DFT results

When the Ta_Cu-H_i pair in copper in Fm-3m (108-site supercell, 4.05 Å apart, sharing 1 host neighbour, H beside 6 Cu) is calculated with RPBE on rescaled r2SCAN geometries (remark: not checked against measurements), the binding energy (positive if they attract) is 0.043 eV.